Experimentally, AgGaSe2 (I-42d) has a band gap of 1.83 eV. Calculations on chalcopyrite silver gallium diselenide with PBE0 yield a computed Eg of 1.71 eV.